Calculated properties

Q: What does rev-vdW-DF2//r²SCAN+rVV10 give for the reaction HCl(g) → HCl(surface, split or whole) on HCl/β-Si3N4(10-10) (3.0 molecules nm⁻² adsorbed on the clean surface) (1.32 nm² surface cell) (remark: not checked against measurements; a rebuilt layer, which a real surface needn't reach)?
A: The mean reaction energy (from zero up to this coverage) is -4.01 eV and the mean reaction energy (from 2.3 per nm² up to this coverage) is -3.65 eV.

Q: What does r2SCAN give for O on C's site at the C core of the basal 90° Shockley partial in SiC [P63mc] (4H polytype, Burgers vector 1/3⟨1-100⟩, line along ⟨11-20⟩, glide plane (0001), core structure: glide set, with the double-period reconstruction, one defect per 12.3 Å of line) (remark: this method missed its lab check in Si)?
A: The binding energy to the dislocation (positive if they attract, Fermi level 0.48 eV above the valence band) is 1.54 eV and the binding energy to the dislocation (positive if they attract, Fermi level 2.4 eV above the valence band) is 4.42 eV.

Task: estimate the RPBE result for the asymmetric 85° grain boundary (3 2 -5)/(-2 1 -13) in D023 Al3Zr (remark: not checked against measurements).
Answer: grain boundary energy 1.09 J/m²

Task: estimate the PBE0-D3(BJ) result for gaseous WCl5(NMe3).
Answer: dipole moment 5.76 D, HOMO energy -6.51 eV, calculated HOMO-LUMO gap 2.36 eV, zero-point energy 345.1 kJ/mol, standard entropy at 298 K 523 J/(mol K) and harmonic wavenumber of the strongest infrared band 370 cm-1